DFT results

Within PW91, monoclinic Hf1 Si4 Ti3 (No. 11) (remark: doubtful: it includes the strain energy of another functional's geometry) is found to have an energy relative to the Pm order with 30% unlike pairs of 2.826 meV/atom.